First-principles data

We ran r2SCAN+D4 on pilsenite (Bi₄Te₃) and found that its bulk modulus is 34 GPa.

We ran r2SCAN+U on BaNi₂(AsO₄)₂ [R-3, rhombohedral] and found that its bulk modulus is 70 GPa.

We ran r²SCAN on the barium gallium oxide Ba₃GaO₅ [I4/mcm, tetragonal] and found that its volume is 17 Å³/atom.

We ran r²SCAN on SrCaAl₂Si₂N₆ [P1, triclinic] and found that its volume is 12 Å³/atom.

When the rubidium sodium gallium fluoride Rb₂NaGaF₆ [Fm-3m, cubic] is calculated with r2SCAN, quasi-harmonic to first order, the mean linear thermal expansion at 300 K by r2SCAN is 27.3 10⁻⁶/K, the mean Grüneisen parameter at 300 K by r2SCAN is 1.53 and the thermal pressure coefficient at 300 K by r2SCAN is 3.78 MPa/K.

We ran r2SCAN+rVV10 on Cs2Mg3Te4 [Ibam] and found that its density is 4.19 g/cm³, its energy above competing phases is -55 meV/atom and its cohesive energy is 3.12 eV/atom.

We ran r2SCAN+rVV10 on a (-1 1 1) slab of Au₂I₃Cl [P-1, triclinic] and found that its surface energy is 0.2 J/m2.

When the scandium titanium oxide Sc₂TiO₅ [Cmc2₁, orthorhombic] is calculated with G0W0 with the Bethe-Salpeter equation (from r2SCAN), the calculated optical gap by G0W0 and the Bethe-Salpeter equation is 4.62 eV, the energy of the lowest direct exciton by G0W0 and the Bethe-Salpeter equation is 4.66 eV and the calculated binding energy of the exciton that the optical gap counts is 0.90 eV.

We ran HSE06 on AlGeP [P3m1, trigonal] and found that its calculated least direct gap is 1.78 eV.

We ran r²SCAN on CrZr2S4 [C2/m] and found that its largest atomic moment is 3.32 μB, its magnetisation is 0.00 T, its size of the spin polarisation at Fermi level is 0.00 % and its lead of parallel spins over the best other order is -41 meV per magnetic atom.

When the vanadium oxide V₃O₇ [C2/c, monoclinic] is calculated with r2SCAN+U, the density is 3.59 g/cm³ and the energy above competing phases is -1 meV/atom. Experimentally, V3O7 (C2/c) has a density of 3.58 g/cm³.

We ran r²SCAN on chalcopyrite ZnGeN₂ and found that its formation energy is -0.3 eV/atom.

When the strontium gallium telluride SrGa₂Te₄ [Cccm, orthorhombic] is calculated with r2SCAN+rVV10, the net magnetic moment is 0.0 μB/atom.

We ran TASK on Cu₂SiS₃ [P2₁/c, monoclinic] and found that its calculated excess of the least direct gap over the band gap in TASK is 0.18 eV.

When monoclinic InVO₄ [C2/m, monoclinic] is calculated with a fit to the RPA's screening (on r2SCAN's bands), the inverse range of the screening is 1.34 Å⁻¹.

We ran HSE06 on V₂Si₄O₁₁ [P-1, triclinic] and found that its largest atomic moment is 1.46 μB and its magnetisation is 0.23 T.

We ran r²SCAN on Ca2Pt12Si7 [P-3] and found that its formation energy is -0.9 eV/atom.

When the yttrium molybdenum nitride YMoN₃ [Pna2₁, orthorhombic] is calculated with r²SCAN, the volume is 12 Å³/atom.

When KYMnWO₆ [P2₁, monoclinic] is calculated with HSE06, the calculated least direct gap is 3.48 eV and the calculated band gap with spin-orbit coupling is 3.30 eV.

We ran r2SCAN+U+rVV10 on Ruddlesden–Popper Sr₃Ti₂O₇ and found that its density is 5.08 g/cm³ and its energy above competing phases is -2 meV/atom.

When B₄COCl₆ [R3m, rhombohedral] is calculated with rev-vdW-DF2, the formation energy is -0.8 eV/atom.

When LiPr4Sn8 [Pmm2] is calculated with r²SCAN (remark: 4f moments left out), the net magnetic moment is 0.0 μB/atom.

We ran r²SCAN on the hafnium nitride Hf₂N [P4₂/mnm, tetragonal] and found that its volume is 15 Å³/atom.

We ran r²SCAN on a (1 3 0) slab of yttrium scandium oxide YSc₂O₄ [Cmcm, orthorhombic] and found that its surface energy is 1.2 J/m2.

We ran r²SCAN on SrAs₂S₄ [P1, triclinic] and found that its density is 3.28 g/cm³, its energy above competing phases is 54 meV/atom and its cohesive energy is 3.55 eV/atom.

We ran PBEsol+DMFT at 600 K with a fixed double counting on Ti₂Mn₄Al₃ intermetallic [P-3m1, trigonal] and found that its magnetic ions' share of the states at the poorer edge of the gap by DMFT, taken as 0 if there is no gap or a wide band sets it is 0.00 % and its mean lasting moment of the Mn atoms by DMFT is 1.50 μB.

When Fe₂CoAl₄ intermetallic [I4/mmm, tetragonal] is calculated with r²SCAN, the density is 5.54 g/cm³, the energy above competing phases is 44 meV/atom, the cohesive energy is 4.35 eV/atom and the states at Fermi level is 0.39 per eV per atom.

We ran r²SCAN on a (1 1 1) slab of Nowotny–Juza LiZnP (remark: may be polar) and found that its surface energy is 0.7 J/m2.

We ran HSE06 on H₅IO₆ [P2₁/c, monoclinic] and found that its calculated band gap is 4.7 eV.

When a (01-12) slab of LuBi(BO₃)₂ [R-3, rhombohedral] is calculated with r²SCAN, the surface energy is 0.8 J/m2.

When Fe₃Al₄ intermetallic [I4/mmm, tetragonal] is calculated with r2SCAN+DMFT at 600 K with a fixed double counting, the magnetic ions' share of the states at the poorer edge of the gap by DMFT, taken as 0 if there is no gap or a wide band sets it is 0.00 %.

When the sodium manganese chloride NaMn₅Cl₁₂ [C2/m, monoclinic] is calculated with r2SCAN+U+rVV10, the largest atomic moment is 4.50 μB, the magnetisation is 0.68 T and the lead of parallel spins over the best other order is 1 meV per magnetic atom.